1. ZrSiC2 (P3m1): GGA-PBEsol (remark: doubtful) hole effective mass mh* harmonically averaged over directions 0.354 m_e
2. Ga2CuLiSe2S2 (C2, #5): r2SCAN+rVV10 hole effective mass mh* harmonically averaged over directions 0.530 m_e, mixing energy relative to LiCuGa2Se4 and LiCuGa2S4 in the I-4 structure 5.323 meV atom⁻¹
3. ZrCu2S3 (C2/m, #12): HISS hole effective mass mh* harmonically averaged over directions 0.788 m_e
4. CaCdO2 (Pnma): GGA-PBEsol hole effective mass mh* harmonically averaged over directions 1.419 m_e